Crystal  Space group  System  Functional  Conduction-band density of states mass from G₀W₀ [m0]
trigonal Pd2HfS6  P-3m1  start: r²SCAN, carriers: electrons  G₀W₀@r2SCAN, with spin-orbit coupling where it matters, at 300 K  2.96